α-cristobalite SiO2(101) with 4.9 F per nm², C atom (bonded to 3 H and N; one of 2 alike) of intact adsorbed HNMe2, coverage 0.61 per nm² by r²SCAN ΔSCF on r²SCAN+rVV10 geometries (remark: its lab check passed, but had no case like this) → C 1s binding energy (referenced to the vacuum level of the adsorbate-free surface, calibrated to one measured line) 292.35 eV
near-interfacial V_O defect with one N atom added, a-Al2O3 on a-InGaZnO4, within non-crystalline Al2O3, 5.1 Å from interface no. 2 by r2SCAN (remark: one site in one model; not checked against measurements) → detachment energy of nitrogen as a free atom, with the charge state staying at 0 5.41 eV
the reaction Al(CH3)Cl2* → Al(CH3)Cl* + Cl* on Ru(0001) by harmonic transition-state theory on r²SCAN+rVV10//rev-vdW-DF2 (remark: the same calculation in rev-vdW-DF2 missed its lab check on barriers; a bond is so stretched that an adsorbate may be little more than its pieces; the path may not begin at the reactant's pose; no saddle, as the path falls straight to the products) → log10 of the rate constant of the forward reaction in s⁻¹ at 200 °C 11.0, log10 of the rate constant of the forward reaction in s⁻¹ at 300 °C 11.2, log10 of the rate constant of the forward reaction in s⁻¹ at 400 °C 11.3
Mo interstitial in a-AlN, EF at midgap by DD-PBE0 on r²SCAN geometries (remark: not checked against measurements; a learned potential made the glass) → energetically favored charge state 1 e
CuAu-ordered Ga0.5Al0.5As, Fe_Ga, ordered structure, atoms exchanged with the bulk elements by rev-vdW-DF2 with HSE06 band edges (remark: not checked against measurements) → defect formation energy at mid-gap 1.81 eV, ground-state defect charge for EF − EV = Eg/2 -1 e
abstraction NbF5(g) + H(g) → NbF4(g) + HF(g) by PW6B95-D3(BJ)//ωB97X-D3(BJ) (remark: the same calculation in ωB97M-V missed its lab check on activation energies) → enthalpy of the doublet transition state relative to the separated reactants at 298 K 51.8 kJ/mol
(0001) face of beta-Si3N4 with a mixed termination of 6.0 Cl and 6.0 NH per square nanometre, aniline adsorbed, 1.50 nm² periodic slab, gas held at 10 Pa by transition-state theory on rev-vdW-DF2//r²SCAN+rVV10 (remark: not checked against measurements) → log10(equilibrium coverage) of the molecularly adsorbed species at 250 °C, as a fraction of sites and with reactions neglected -9.6
an isolated pair of neutral Co and Sn atoms, lowest electronic state found, relative to the separate atoms by scalar-relativistic PBE0 (remark: not checked against measurements) → pair potential V(r) at r = 2.2 Å -1.546 eV
monoclinic HfO2 (P21/c), Ba on Hf's site, net spin 1 μB at charge +1 and 0 μB at charge 0 by HSE06 → generalized coordinate change ΔQ, charge states +1/0 2.99 amu^½ Å, maximum ionic displacement between the +1 and 0 charge states 0.31 angstrom
gaseous BCl2(Me-amd), name: dichloro(N,N'-dimethylacetamidinato)borane by ωB97M-V without VV10//ωB97X-D3(BJ) (remark: not checked against measurements) → electronic contribution to the mean static polarizability 16.0 Å^3
SF6 adsorbate on the clean (111) surface of iridium, coverage 0.98 per nm², reacted: split into SF3 (on Ir) and 3 × F (on Ir), 3 S-F bonds opened by rev-vdW-DF2 (remark: the same calculation in r2SCAN+rVV10 missed its lab check; other products may be lower) → reactive chemisorption energy, gas-phase reference (negative = exothermic) -1.70 eV
amorphous In-Ga-Zn-O (In:Ga:Zn = 1:2:1), Ga atom (neighbours O at 1.84, 1.87 and 1.95 Å; nearest metal Zn at 2.94 Å; 1.9 Å from the defect) with the most spin in its sphere at an O vacancy (charge +1; the missing O was bonded to 3 Ga; nearest metals Ga at 1.8 Å, Ga at 1.9 Å, Ga at 2.1 Å, Zn at 2.7 Å and Ga at 3.6 Å) by HSE06 on r²SCAN geometries (remark: not checked against measurements; a learned potential made the glass; this method's Ga and In couplings were 30 to 70% too small in two measured radicals; the isotropic part lacks core polarization; this form is never the stable one in HSE06) → ⁶⁹Ga isotropic hyperfine coupling constant 2759 MHz, principal hyperfine parameter Aii(⁶⁹Ga), smallest by absolute value 2676 MHz, gallium-69 principal hyperfine parameter A of intermediate magnitude 2678 MHz, ⁶⁹Ga hyperfine principal value (largest in magnitude) 2922 MHz
AlN(10-10), with one F on each top Al and one H on each top N, band of the N-H stretch of weakly hydrogen-bonded NH bonded to three Al (6 modes per cell), computational cell 0.9 nm² in area by PBEsol → harmonic vibrational frequency (intensity-weighted average) 3264 cm⁻¹
clean Cu(111), diethyl sulfide adsorbed, 0.88 nm² of surface per supercell by r²SCAN+rVV10 → closest S···Cu contact, S of the molecule to Cu of the surface 2.30 angstrom, adsorbate net charge from Bader analysis 0.04 e
amorphous In2O3, O atom (bonded to 4 In; 2.65 Å from the defect) at an O vacancy holding one H (charge +1; as H on metal; the missing O was bonded to 4 In; nearest metals In at 2.0 Å, In at 2.1 Å, In at 2.4 Å, In at 2.4 Å and In at 3.7 Å) by r2SCAN (remark: not checked against measurements; a learned potential made the glass; without the cell's charged background, about 0.2 eV higher per unit of positive charge; with the core hole its sign may differ) → initial-state ΔBE(O 1s) vs. the O mean in the defect-free film 0.66 eV, ΔEB(O 1s, initial state) with respect to the same site in the defect-free cell 0.38 eV
amorphous Al2O3 with 7.2 OH per nm², carrying the product of Mo(cht)(CO)3 → Mo(cht)(CO)2* + CO, reaction Mo(cht)(CO)2* + H2 → Mo(cht)(CO)(H2)* + CO, 1.11 nm² cell, gas at 10 Pa by transition-state theory on HSE06-D3(BJ)//r²SCAN+rVV10 (remark: not checked against measurements; one patch of a glass that a learned potential made; the ligand could probably leave far faster unaided; the slab has a lower form) → log10(k/s⁻¹) from the adsorbed state at 250 °C -3.9
gas-phase dissociative ionization e⁻ + BMe2(OSiMe3) → BMe2⁺ + OSiMe3 + 2 e⁻ by r²SCAN-D4//ωB97X-D3(BJ) (remark: not checked against measurements) → thermochemical onset at 0 K 12.18 eV
gas-phase dissociation AlHMeCl⁺ → AlHMe⁺ + Cl by ωB97M-V//ωB97X-D3(BJ) (remark: not checked against measurements) → 0 K dissociation energy 1.90 eV
hydrogenated amorphous carbon (a-C:H) with 36% H (modelled as C96H54), one HCl molecule by rev-vdW-DF2 on r²SCAN+rVV10 geometries (remark: not checked against measurements; the glass is a bond-switching model; for the intact gas, which may also react with the glass; in some cells a lower path may be missing) → median permeation activation energy EP (5 cells, maximum along the most favorable pathway through the glass, measured from the free gas) 2.22 eV, median migration energy Em of 5 model cells (deepest site to the peak of the lowest-barrier path across the glass) 2.48 eV
isolated system of two neutral nickel atoms, for the lowest-energy unrestricted determinant found by scalar-relativistic r²SCAN (remark: spin-contaminated, so the true ground state's may differ) → net number of unpaired electrons at 0.3 Å 0.00, net number of unpaired electrons at 0.35 Å 0.00
gaseous GaMe(OH), name: hydroxo(methyl)gallium by binary-encounter-Bethe (BEB) theory on Hartree-Fock orbitals with an ωB97M-V threshold (remark: not checked against measurements) → electron-impact total ionization cross section (TICS) at 50 eV 7.27 Å², electron-impact total ionization cross section (TICS) at 70 eV 7.79 Å², electron-impact total ionization cross section (TICS) at 100 eV 7.70 Å², electron-impact total ionization cross section (TICS) at 200 eV 6.37 Å², electron-impact total ionization cross section (TICS) at 500 eV 3.99 Å², electron-impact total ionization cross section (TICS) at 1000 eV 2.52 Å²
XeF2 adsorbed on the clean RuAl(110) surface, coverage 1.00 per nm², reacted: split into Xe (on Ru), F (on Al) and F (on Al and Ru), 2 Xe-F bonds opened by r²SCAN+rVV10 → nonlocal dispersion component of E_ads -0.31 eV
the reaction MoOBr3* → MoOBr2* + Br* on Mo(110) precovered with 8.9 C per nm², 1.12 nm² cell by optB88-vdW//rev-vdW-DF2 (remark: the same calculation in rev-vdW-DF2 missed its lab check on clean surfaces' barriers; the surface itself rearranges; the layer rearranges into a higher form than its reference, and a lower one may exist; an adsorbed state may be short-lived; the layer rearranges into a lower form than its reference; the layer has a lower arrangement that the search missed; may include a further rebuilding of the surface) → reverse activation energy relative to the separately adsorbed products 1.24 eV
gas-phase dissociative electron attachment e⁻ + InMe(NMe2) → In(NMe2)⁻ + CH3 by r²SCAN-D4//ωB97X-D3(BJ) (remark: not checked against measurements) → thermochemical onset at 0 K 0.45 eV